First-principles data

crystal	space group	method	bulk modulus [GPa]
LuGa2AlO6	Cm	SevenNet-l3i5 (machine-learned potential)	141